Computed values

formula  space group  system  functional  remark  isotropic ²⁹Si hyperfine coupling a [MHz]  axial ²⁹Si hyperfine coupling b (A∥ = a + 2b) [MHz]
4H-CSi  -  (V_C + As_Si) complex, 4H polytype, charge +2, spin 1/2, on the hexagonal site of C and the hexagonal site of Si, about C3v symmetry, nucleus: Si with 4 C at 1.88 to 1.91 Å, 6.16 Å from the atom with the most spin, mean of 3 alike  hybrid DFT (HSE06)  the isotropic part lacks core polarization  -10.3  -1.00
sinoite (N2OSi2)  -  (V_N + O_N) complex, charge -1, spin 1/2, about C1 symmetry, nucleus: Si with 1 O at 1.68 Å, 2 N at 1.76 to 1.80 Å and 1 Si at 2.36 Å, 2.36 Å from the atom with the most spin  PBEsol on HSE06 geometries  the isotropic part lacks core polarization  -149  -15.7
diamond cubic Si  Fd-3m  Al on Si's site next to Au on Si's site, charge -1, spin 1/2, about Cs symmetry, nucleus: Si with 4 Si at 2.35 to 2.37 Å, 2.36 Å from the atom with the most spin, mean of 2 alike  hybrid DFT (HSE06)  the isotropic part lacks core polarization  -14.8  -3.89
β-N4Si3  -  (V_N + P_Si) complex, charge -1, spin 1/2, on the N site with 3 Si at a mean 1.74 Å, about C1 symmetry, nucleus: Si with 4 N at 1.73 to 1.74 Å, 3.14 Å from the atom with the most spin  hybrid DFT (HSE06)  this charge is never the stable one; the isotropic part lacks core polarization  -35.0  -1.86
α-quartz O2Si  P3221, #154  (C_Si + C_O) complex, charge -1, spin 1/2, about C1 symmetry, nucleus: Si with 4 O at 1.65 to 1.75 Å and 1 C at 2.08 Å, 2.08 Å from the atom with the most spin  r2SCAN on HSE06 geometries  this charge is never the stable one; the isotropic part lacks core polarization  29.4  1.04
alpha-GaN  -  (V_Ga + Si_Ga) complex, charge -1, spin 1/2, about C1 symmetry, nucleus: Si with 4 N at 1.69 to 1.81 Å, part of the defect, 5.15 Å from the atom with the most spin  r2SCAN on HSE06 geometries  the isotropic part lacks core polarization  -0.39  -0.12